DFT results

According to PET-MAD-S 1.6 (machine-learned potential), Ti4Pt2SiGe3 in Amm2 has a G_VRH of 70.21 GPa, an isotropic Young's modulus in the Voigt–Reuss–Hill (VRH) scheme of 180.9 GPa, a maximum zone-centre vibrational frequency of the computational cell of 386.2 cm-1, an enthalpy of mixing ΔH_mix from the P4/mbm end members Ti2PtSi2 and Ti2PtGe2 of 0.024 meV per atom, a VRH Poisson's ratio of 0.288 and an isotropic aggregate VP of 5.175 km s⁻¹. According to r²SCAN, CsMgKTe2 in C2/m has a G_VRH of 5.63 GPa, an isotropic Young's modulus in the Voigt–Reuss–Hill (VRH) scheme of 14.70 GPa, a VRH Poisson's ratio of 0.305, an isotropic aggregate VP of 2.416 km s⁻¹, a transverse sound velocity vt of the polycrystalline aggregate of 1.279 km s⁻¹ and a Debye temperature ΘD from the average sound velocity of 121.0 K. According to PET-MAD-S 1.6 (machine-learned potential), In2Se5 in I4/m has a G_VRH of 15.00 GPa, an isotropic Young's modulus in the Voigt–Reuss–Hill (VRH) scheme of 36.25 GPa, a C11 of 44.37 GPa, a C12 of -3.93 GPa, a C13 of 11.73 GPa and a C33 of 72.63 GPa. At the PET-MAD-S 1.6 (machine-learned potential) level, AgRhAl4Cu4 in P4/m shows a G_VRH of 59.47 GPa, an isotropic Young's modulus in the Voigt–Reuss–Hill (VRH) scheme of 155.1 GPa, a C11 of 221.7 GPa, a C12 of 54.12 GPa, a C13 of 115.7 GPa and a C33 of 170.4 GPa. According to rVV10, Pb4At7I in Cm has a G_VRH of 7.13 GPa, an isotropic Young's modulus in the Voigt–Reuss–Hill (VRH) scheme of 18.80 GPa, a maximum zone-centre vibrational frequency of the computational cell of 108.5 cm-1, an enthalpy of mixing ΔH_mix from the P63mc end members PbAt2 and PbI2 of 0.367 meV per atom, a VRH Poisson's ratio of 0.319 and a mh* (harmonic average over directions) of 0.426 m₀. At the PET-OMAD-S+D3(BJ) (machine-learned potential) level, Ti2PdS6 in P-1 shows a G_VRH of 34.13 GPa, an isotropic Young's modulus in the Voigt–Reuss–Hill (VRH) scheme of 85.09 GPa and a VRH Poisson's ratio of 0.247. According to PET-OMAD-S (machine-learned potential), Zr4Se7S in R3m has a G_VRH of 24.18 GPa, an isotropic Young's modulus in the Voigt–Reuss–Hill (VRH) scheme of 59.74 GPa, an enthalpy of mixing ΔH_mix from the Fd-3m end members ZrS2 and ZrSe2 of -0.256 meV per atom, a VRH Poisson's ratio of 0.235, an isotropic aggregate VP of 3.611 km s⁻¹ and a transverse sound velocity vt of the polycrystalline aggregate of 2.124 km s⁻¹. At the GGA-PBEsol level, Ag2SnSe3 in Cmc21 shows a G_VRH of 12.61 GPa, an isotropic Young's modulus in the Voigt–Reuss–Hill (VRH) scheme of 34.97 GPa, a VRH Poisson's ratio of 0.387, an isotropic aggregate VP of 3.416 km s⁻¹, a transverse sound velocity vt of the polycrystalline aggregate of 1.466 km s⁻¹ and a Debye temperature ΘD from the average sound velocity of 164.5 K.